DFT results

hydroxylated alpha-Al2O3 (0001) carrying 15.3 × 10¹⁴ bridging OH/cm², band of the Si-O stretch of O bonded to two Al and Si (one mode per cell) at the reacting site after the step O-H* + SiCl4 → O-SiCl3* + HCl, 1.4 nm² supercell
functional: GGA-PBEsol
remark: not checked against measurements; the product may have lower forms; rough, from few k-points
in-plane infrared intensity Ix + Iy per cell: 16 km/mol

third intermediate in the aqueous cleavage of the Si-N bond of Si(NH2)2-NH in the ring Si(NH2)2NH(SiH2NH)2 (a cluster model of silicon nitride) by OH⁻, 3 further explicit waters, etchant at 1 mol/L, associative path; at this point: adduct
functional: B3LYP-D4/C-PCM
Si-N bond distance (bond to the leaving group): 1.951 Å
length of the new Si-O bond: 1.660 Å
entering group–reaction centre–leaving group bond angle: 93 deg